According to DFT (r2SCAN), CaEu2Zn [P4/mmm] has a bulk elastic modulus of 22 GPa.
At the r2SCAN+rVV10 level, Bi10Se3 [R-3m] shows a bulk elastic modulus of 37 GPa.
At the DFT (r2SCAN) level, Ca₄Li₄S₅Si₂ [No. 164] shows a bulk elastic modulus of 56 GPa.
According to DFT (r2SCAN), AlBe₂CuMgO₅ [No. 160] has a bulk elastic modulus of 181 GPa.